Computed values

At the HSE06-D3(BJ)//r²SCAN+rVV10 with a ωB97M-V cluster correction level, the reaction F* + H* → HF(g) (recombinative desorption) at two bonded surface atoms (Si-F and Si-H) on otherwise H-terminated Si(110) (1.25 nm² supercell) (remark: not checked against measurements) shows a net reaction energy to the desorbed, separated products of 3.26 eV, an energy of reaction to the adsorbed products (desorption not included) of 2.97 eV and an E_des (product) of 0.29 eV.

At the RPBE//rev-vdW-DF2 level, the reaction SiH3Cl* → SiH2Cl* + H* on Si-terminated C54-TiSi2(111) precovered with 8.8 Si per nm² (1.36 nm² cell) (remark: not checked against measurements) shows a ΔE of reaction with adsorbates at infinite separation of -0.49 eV.

At the rev-vdW-DF2 level, the surface step Ru(OH)(ads) → Ru(ads) + OH(ads) on RuAl(100) with Al termination (remark: this method puts whole depositions too far uphill) shows a ΔE of reaction with adsorbates at infinite separation of -0.47 eV.

According to r²SCAN+rVV10//rev-vdW-DF2, the reaction Al(Me-amd)* → Al* + Me-amd* on Al/Rh-terminated RhAl(110) (Me-amd: N,N'-dimethylacetamidinate) (remark: this method puts whole depositions too far uphill) has a ΔE of reaction with adsorbates at infinite separation of 1.04 eV.

According to r²SCAN+rVV10//rev-vdW-DF2, the reaction Me-amd* + O* → CH3NC(CH3)NCH2* + OH* on Ni(111) (Me-amd: N,N'-dimethylacetamidinate) (remark: not checked against measurements) has a ΔE of reaction with adsorbates at infinite separation of -0.07 eV.

According to optB88-vdW//rev-vdW-DF2, the reaction WCp2* + O* → W(Cp)* + cyclo[CH(O)CHCHCHCH]* on W(110) (remark: this method puts whole depositions too far uphill) has a ΔE of reaction with adsorbates at infinite separation of 1.50 eV.

At the optB88-vdW//rev-vdW-DF2 level, the reaction Ti(C2H5)CpCl2* → Ti(C2H4)CpCl2* + H* on Al-terminated Al3Ti(110) (remark: this method puts whole depositions too far uphill; a bond is so stretched that an adsorbate may be little more than its pieces) shows a ΔE of reaction with adsorbates at infinite separation of 0.47 eV.

At the r²SCAN+rVV10//rev-vdW-DF2 level, the reaction MoH2Cp2* → MoH2(cyclo[CCHCHCHCH])(Cp)* + H* on Mo/N-terminated β-Mo2N(001) (remark: this method puts whole depositions too far uphill) shows a ΔE of reaction with adsorbates at infinite separation of -0.24 eV.

At the r²SCAN+rVV10 level, the reaction 2 Bi (top layer) → Bi2(g) + a dimer vacancy (desorption of a group V dimer) at the two atoms of one dimer (bare Bi and bare Bi) on clean (001) surface of germanium with 2×1 periodicity (2.56 nm² supercell) (remark: not checked against measurements) shows a net reaction energy to the desorbed, separated products of 5.35 eV.

At the rev-vdW-DF2//r²SCAN+rVV10 level, the reaction C7H18NO2Si* + H* → C3H9N + C4H10O2Si* at a full inhibitor layer of (3-aminopropyl)triethoxysilane (bound by APTES + H* → SiC7H18NO2* + C2H6O; 1.4 per nm²) on OH-terminated amorphous SiO2 (4.1 OH nm⁻²) (surface cell area 1.45 nm²) (remark: r2SCAN+rVV10 missed its lab check on layers' densities and losses; one patch of a glass that a learned potential made; the slab has a lower form) shows a reaction energy to the adsorbed products of 0.70 eV, a ΔEr (gaseous product desorbed) of 1.15 eV and a byproduct desorption energy, E_des of 0.46 eV.

According to RPBE//r²SCAN+rVV10, the reaction BuCCH → C6H9* + H* (by C-H scission; BuCCH = 1-hexyne) on bare (0001) face of ruthenium (surface cell area 1.01 nm²) (remark: not checked against measurements) has a reaction energy from the separated reactants to the adsorbed products of -1.84 eV.

At the r²SCAN+rVV10//rev-vdW-DF2 level, the F-transfer step from adsorbed Mo(C2H5)F2 to the Mo(110) surface, Mo(C2H5)F2* → Mo(C2H5)F* + F* (remark: this method puts whole depositions too far uphill) shows a ΔE of reaction with adsorbates at infinite separation of -0.49 eV.

According to r²SCAN+rVV10, the etch step *Al + *OH + HF(g) → *Al-F + H2O(g) (HF turning OH into H2O) on AlN(0001) surface with 3/4 ML OH and 1/4 ML H2O atop the surface Al atoms (1.00 nm² supercell) (remark: not checked against measurements; the polar slab has an unscreened field; the surface is metastable, as it has a lower form) has a net reaction energy including product desorption, relative to the separated reactants of -0.54 eV, an energy change from the separated reactants to the products as adsorbed, desorption not included of -0.88 eV and a reaction energy of the product desorption step of 0.35 eV.

At the r²SCAN+rVV10//rev-vdW-DF2 level, the reaction CHCCHCHC* → CCHCHC* + CH* on Al-terminated θ-CuAl2(001) (remark: not checked against measurements) shows a ΔE of reaction with adsorbates at infinite separation of 0.50 eV.

At the HSE06-D3(BJ)//r²SCAN+rVV10 level, the reaction H* + H* → H2(g) (recombinative desorption) at neighbouring atoms of two dimers in one row (Si-H and Si-H) on H-covered Si(001)-2×1, with one Ge atom just under the site (2.36 nm² cell) (remark: not checked against measurements) shows a net reaction energy to the desorbed, separated products of 2.34 eV, an energy of reaction to the adsorbed products (desorption not included) of 2.26 eV and an E_des (product) of 0.08 eV.

According to optB88-vdW//rev-vdW-DF2, W(OH)F4* + H* → WF4* + H2O* on Si-terminated tetragonal WSi2(112) (remark: this method puts whole depositions too far uphill) has a ΔE of reaction with adsorbates at infinite separation of 1.39 eV.

According to RPBE//rev-vdW-DF2, the elementary step cyclo[CH2CH2CH2CH2CH]* → cyclo[CH2CH2CH2CHCH]* + H* on the N/Ti-terminated TiN(100) surface (remark: not checked against measurements) has a ΔE of reaction with adsorbates at infinite separation of 0.58 eV.

According to rev-vdW-DF2, the reaction AlCpCl2* → AlCl2* + (Cp)* on Al/Co-terminated CoAl(110) (remark: this method puts whole depositions too far uphill) has a ΔE of reaction with adsorbates at infinite separation of 0.38 eV.

According to r²SCAN+rVV10//rev-vdW-DF2, the reaction SiH3Cl* → SiH2Cl* + H* on Si-terminated NiSi2(111) (remark: not checked against measurements) has a ΔE of reaction with adsorbates at infinite separation of -0.97 eV.

At the RPBE//rev-vdW-DF2 level, the reaction Ni(CH2CHCH)(Cp)* → Ni(Cp)* + CH2CHCH* on Ni-terminated δ-Ni2Si(100) (axes b < a < c) (remark: this method puts whole depositions too far uphill) shows a ΔE of reaction with adsorbates at infinite separation of -0.13 eV.

At the RPBE//rev-vdW-DF2 level, dissociation of adsorbed SiI3 into SiI2* and I* on Si-terminated Mo3Si(110) (remark: not checked against measurements) shows a ΔE of reaction with adsorbates at infinite separation of 0.05 eV.

According to HSE06-D3(BJ)//r²SCAN+rVV10, the reaction O-H* + MoCl5 → O-MoCl4* + HCl on OH-terminated amorphous TiO2 (4.1 OH nm⁻²) (surface cell area 1.46 nm²) (remark: not checked against measurements; one patch of a glass that a learned potential made) has a reaction energy from the separated reactants to the adsorbed products of -2.00 eV, an energy of the separated products relative to the separated reactants of -1.60 eV and a byproduct desorption energy, E_des of 0.40 eV.

According to rev-vdW-DF2, Al(N(CH3)2)(CH3O)* → Al(N(CH3)2)* + CH3O* on the Al-terminated Al3Ta(110) surface (remark: this method puts whole depositions too far uphill) has a ΔE of reaction with adsorbates at infinite separation of 0.52 eV.

At the ωB97M-V//r²SCAN+rVV10 level, the reaction N-H* + Ru(EtCp)(NC4H4) → N-Ru(NC4H4)* + EtCpH (Ru(EtCp)(NC4H4) = (ethylcyclopentadienyl)(pyrrolyl)ruthenium) on a-Si3N4 slab terminated by NH2 (4.3 nm⁻²) and NH (4.3 nm⁻²) (surface cell area 1.16 nm²) (remark: not checked against measurements; a structure isn't fully relaxed; its edge-sharing tetrahedra may be unusually reactive; one patch of a glass that a learned potential made; the slab has a lower form) shows an energy of the separated products relative to the separated reactants of 2.95 eV and a byproduct desorption energy, E_des of 1.72 eV.